We ran r2SCAN meta-GGA on Ta₃C (space group C2/m) and found that its E_form is -0.46 eV per atom.
When CuMnSc₂O₅ (space group P6̄m2) is calculated with r²SCAN+U, the spin-spiral stabilization energy relative to the most stable collinear configuration is 9.2 meV per magnetic atom, the spin-spiral rotation angle per unit length is 742 ° per nm, the spin-spiral period is 5 Å and the canting angle from collinear alignment of the spin spiral's closest spins that rotate relative to each other is 60 °.
We ran r²SCAN+rVV10 on Tl₂Hg₃Cd₅Te₉ (space group Cm) and found that its shear elastic modulus is 12 GPa and its modulus of elasticity in tension is 32 GPa.
When YCoO₃ (space group Cc) is calculated with r2SCAN meta-GGA (remark: the magnetic order is undecided), the net magnetic moment μ is 0.00 Bohr magnetons per atom.